DFT results

r2SCAN run on Nb2Co2In [P4/mbm, tetragonal], under uniaxial strain of +3% in the [100] direction finished: c-axis length = 3.033 Å, density ρ = 9.087 g/cc, mean distance to the closest neighbouring atom = 2.588 Å, smallest first-neighbour distance of niobium = 2.566 Å, longest Nb bond length in the first coordination shell = 2.625 Å, average transverse strain = -1.024 %
PBEsol run on SmFe2C2 [I4/mmm], +3% biaxial strain in the (100) plane finished: c-axis length = 10.17 Å, density ρ = 7.886 g/cc, mean distance to the closest neighbouring atom = 2.103 Å, smallest first-neighbour distance of iron = 1.884 Å, longest Fe bond length in the first coordination shell = 1.935 Å, lattice strain perpendicular to the (100) planes = -1.487 %
r2SCAN run on Ta8Ru [I4/mmm, tetragonal], (100) in-plane biaxial strain of +1.5% finished: c-axis length = 3.297 Å, density ρ = 16.12 g/cc, mean distance to the closest neighbouring atom = 2.823 Å, smallest first-neighbour distance of tantalum = 2.805 Å, longest Ta bond length in the first coordination shell = 3.372 Å, lattice strain perpendicular to the (100) planes = -1.651 %
r2SCAN run on Au2Co2TeO6 [C2/m] (remark: doubtful) finished: c-axis length = 6.336 Å, conventional unit-cell parameter β = 103.9 °, average distance from the Au site to its 2 nearest neighbors = 2.050 Å